{"compound": "In3(PO4)2", "space_group": "I-43d", "method": "DFT-r2SCAN", "mean atoms-in-molecules (AIM) charge on In [e]": 1.47, "mean atoms-in-molecules (AIM) charge on P [e]": 3.87, "mean atoms-in-molecules (AIM) charge on O [e]": -1.52}
{"compound": "K2CaThS4", "space_group": "P2/m", "method": "r2SCAN+rVV10", "mean atoms-in-molecules (AIM) charge on K [e]": 0.81, "mean atoms-in-molecules (AIM) charge on Ca [e]": 1.53, "mean atoms-in-molecules (AIM) charge on Th [e]": 2.37, "mean atoms-in-molecules (AIM) charge on S [e]": -1.38}
{"compound": "Hf2NiAl8", "space_group": "P4/mmm", "method": "DFT-r2SCAN", "mean atoms-in-molecules (AIM) charge on Hf [e]": 0.77, "mean atoms-in-molecules (AIM) charge on Ni [e]": -3.65, "mean atoms-in-molecules (AIM) charge on Al [e]": 0.26}
{"compound": "LaCrSe3", "space_group": "Pnma", "method": "DFT-r2SCAN", "mean atoms-in-molecules (AIM) charge on La [e]": 1.84, "mean atoms-in-molecules (AIM) charge on Cr [e]": 1.26, "mean atoms-in-molecules (AIM) charge on Se [e]": -1.03}
{"compound": "FrLuF4", "space_group": "C2/c", "method": "DFT-r2SCAN", "mean atoms-in-molecules (AIM) charge on Fr [e]": 0.95, "mean atoms-in-molecules (AIM) charge on Lu [e]": 2.33, "mean atoms-in-molecules (AIM) charge on F [e]": -0.82}
{"compound": "BaAg2Zn3", "space_group": "P6/mmm", "method": "DFT-r2SCAN", "mean atoms-in-molecules (AIM) charge on Ba [e]": 1.19, "mean atoms-in-molecules (AIM) charge on Ag [e]": -0.47, "mean atoms-in-molecules (AIM) charge on Zn [e]": -0.09}
{"compound": "Cs2Np2O7", "space_group": "C2/m", "method": "r2SCAN+U", "mean atoms-in-molecules (AIM) charge on Cs [e]": 0.90, "mean atoms-in-molecules (AIM) charge on Np [e]": 2.84, "mean atoms-in-molecules (AIM) charge on O [e]": -1.07}
{"compound": "RbBaVF6", "space_group": "P3m1", "method": "r2SCAN+U", "mean atoms-in-molecules (AIM) charge on Rb [e]": 0.90, "mean atoms-in-molecules (AIM) charge on Ba [e]": 1.76, "mean atoms-in-molecules (AIM) charge on V [e]": 2.10, "mean atoms-in-molecules (AIM) charge on F [e]": -0.79}
{"compound": "Fr2MoOF5", "space_group": "I4mm", "method": "r2SCAN+U", "mean atoms-in-molecules (AIM) charge on Fr [e]": 0.96, "mean atoms-in-molecules (AIM) charge on Mo [e]": 2.79, "mean atoms-in-molecules (AIM) charge on O [e]": -0.94, "mean atoms-in-molecules (AIM) charge on F [e]": -0.75}
{"compound": "AuIn3O6", "space_group": "P-1", "method": "DFT-r2SCAN", "mean atoms-in-molecules (AIM) charge on Au [e]": 1.17, "mean atoms-in-molecules (AIM) charge on In [e]": 1.97, "mean atoms-in-molecules (AIM) charge on O [e]": -1.18}
{"compound": "RhO(SO4)", "space_group": "C2/c", "method": "DFT-r2SCAN", "mean atoms-in-molecules (AIM) charge on Rh [e]": 1.76, "mean atoms-in-molecules (AIM) charge on S [e]": 4.08, "mean atoms-in-molecules (AIM) charge on O [e]": -1.17}
{"compound": "HfIrAu", "space_group": "I4mm", "method": "DFT-r2SCAN", "mean atoms-in-molecules (AIM) charge on Hf [e]": 1.87, "mean atoms-in-molecules (AIM) charge on Ir [e]": -1.09, "mean atoms-in-molecules (AIM) charge on Au [e]": -0.78}